DFT results

orthorhombic Hf₂SZr (space group Cmcm, orthorhombic) was studied in hybrid DFT (HSE06), where its mean atomic volume equals 19.0 Å^3/atom.

Within hybrid DFT (HSE06), a neutral zinc vacancy (site 1 of 4) in rhombohedral ordered ZnS₀.₇₅Te₀.₂₅ (space group R3m, rhombohedral) (32-atom supercell) (remark: doubtful: the moment doesn't fit the electron count, so bands are partly filled on this k-mesh) is found to have a calculated widest gap in the density of states around EF of 1.629 eV, a calculated E_gap (HOMO-LUMO) of 0.000 eV, a net spin magnetisation per cell of 1 Bohr magnetons and a maximum spin magnetic moment on a single atom of 0.269 Bohr magnetons.

Within DFT-PBEsol, the (100) surface of orthorhombic ordered Hg₀.₄Zn₀.₆Se (space group Imm2, orthorhombic) (6.2 Å thin film) is found to have an ionization potential (IP) of 5.52 eV.

Within DFT (r2SCAN), the (100) surface of orthorhombic InPd₃ (space group Pmmn, orthorhombic) (4.6 Å thin film) is found to have a DOS near EF (about ±0.2 eV) of 0.538 states/eV per atom.